Computed values

[transition-state theory on HSE06-D3(BJ)//r²SCAN+rVV10] a-SiO2 with a surface OH coverage of 4.1 per nm², reaction O-H* + Ge2H6 → O-GeH3* + GeH4, cell footprint 1.45 nm², gas pressure set to 10 Pa (remark: r2SCAN+rVV10 missed its lab check on sticking probabilities; one patch of a glass that a learned potential made; the slab has a lower form; with estimated vibrations): log10 of the rate constant from the adsorbed state in s⁻¹ at 250 °C = -8.8
[transition-state theory on optB88-vdW//r²SCAN+rVV10] amorphous Si3N4 with 4.3 NH2 and 4.3 NH per nm², reaction N-H* + MoCl5 → N-MoCl4* + HCl at a full inhibitor layer of octylphosphonic acid (bound by OctPO3H2 + NH2* → PC8H18O3* + NH3; 4.3 per nm²), less one molecule per cell,, 1.16 nm² cell, gas at 10 Pa (remark: not checked against measurements; a higher saddle may lie on the way; from a constrained structure, not a true saddle; its edge-sharing tetrahedra may be unusually reactive; one patch of a glass that a learned potential made; the reference layer relaxed to a lower form; the slab has a lower form; with estimated vibrations): log10 of the rate constant from the adsorbed state in s⁻¹ at 400 °C = -16.0